{"compound": "Ba4PdSeI2", "space_group": "P2/m", "method": "r²SCAN+SOC", "density of states within about 0.4 eV of the Fermi level [states/eV per atom]": 0.685}
{"compound": "Y3Fe8Ni", "space_group": "R-3m", "system": "neutral Y vacancy (16-fold site), 36-atom cell", "method": "DFT-r2SCAN", "density of states within about 0.4 eV of the Fermi level [states/eV per atom]": 0.744, "spin polarisation near the Fermi level [%]": -54.80, "net spin moment of the cell [μB]": 57.71, "largest spin moment on one atom [μB]": 2.798}
{"compound": "BaPdSnSi2", "space_group": "I4mm", "system": "palladium-site gold, site fraction 1/5", "method": "DFT-PBEsol", "density of states within about 0.4 eV of the Fermi level [states/eV per atom]": 0.328}
{"compound": "Ta3TiVC5", "space_group": "R3m", "system": "neutral tantalum vacancy (site 2 of 3), 40-site supercell", "method": "r²SCAN+SOC", "remark": "doubtful: the cells may differ in a second way, such as a distortion that only some of them made, so their differences needn't come from the stated change", "density of states within about 0.4 eV of the Fermi level [states/eV per atom]": 0.312}
{"compound": "VHf2TaC4", "space_group": "R-3m", "system": "neutral N interstitial, 32-atom cell", "method": "v2-sregTM", "density of states within about 0.4 eV of the Fermi level [states/eV per atom]": 0.319}
{"compound": "Hf4Ti3C2N5", "space_group": "R3m", "system": "nitrogen-site phosphorus (site 2 of 5), 6.67% P doping", "method": "MS0", "density of states within about 0.4 eV of the Fermi level [states/eV per atom]": 0.302}
{"compound": "Ni9Al3C", "space_group": "P4/mmm", "method": "HISS", "density of states within about 0.4 eV of the Fermi level [states/eV per atom]": 0.315}
{"compound": "kotulskite (palladium monotelluride)", "method": "MGGAC", "density of states within about 0.4 eV of the Fermi level [states/eV per atom]": 0.514}
{"compound": "Sc2PdGa3", "space_group": "P63/mmc", "system": "neutral Sc vacancy, 36-atom cell", "method": "DFT-PBEsol", "density of states within about 0.4 eV of the Fermi level [states/eV per atom]": 0.719}
{"compound": "V3B2", "space_group": "P4/mbm", "system": "vanadium-site cadmium (12-fold site), site fraction 1/18", "method": "SOGGA", "density of states within about 0.4 eV of the Fermi level [states/eV per atom]": 0.434}
{"compound": "HfWTi3C5", "space_group": "R3m", "method": "r²SCAN+SOC", "density of states within about 0.4 eV of the Fermi level [states/eV per atom]": 0.230}
{"compound": "ScPdSi", "space_group": "Pnma", "method": "DFT-HSE06", "density of states within about 0.4 eV of the Fermi level [states/eV per atom]": 0.342}
{"compound": "TiCrC2", "space_group": "P63/mmc", "system": "neutral Cr vacancy, 32-atom cell", "method": "LAK", "density of states within about 0.4 eV of the Fermi level [states/eV per atom]": 0.381}
{"compound": "CaGaSn", "space_group": "P63/mmc", "system": "neutral calcium vacancy (next to 6 Sn), 36-site supercell", "method": "DFT-r2SCAN", "density of states within about 0.4 eV of the Fermi level [states/eV per atom]": 0.154}
{"compound": "B3NPAs", "space_group": "Cm", "method": "DFT-r2SCAN", "density of states within about 0.4 eV of the Fermi level [states/eV per atom]": 0.066}
{"compound": "CaSc2Pt3", "space_group": "P4/mmm", "system": "Sr substituting for Ca, 1 in 4", "method": "SCAN+rVV10", "density of states within about 0.4 eV of the Fermi level [states/eV per atom]": 0.476}